bare W(110), reaction Me* → CH2* + H* (ligand's decomposition on a metal; following CH4 → Me* + H), 1.13 nm² cell / r2SCAN+rVV10 / Bader charge of the reacting C atom at the transition state -0.73 e / Bader charge of the reacting H atom at the transition state -0.20 e
bare Cu(111), reaction Me* + H* → CH4 (ligand's removal by adsorbed hydrogen; following CH4 → Me* + H*), 0.88 nm² cell / r2SCAN+rVV10 / Bader charge of the reacting C atom at the transition state -0.21 e / Bader charge of the reacting H atom at the transition state -0.11 e